{"compound": "NiCoO3", "space_group": "P-1, #2", "method": "HSE06", "computed Eg (direct) [eV]": 2.09}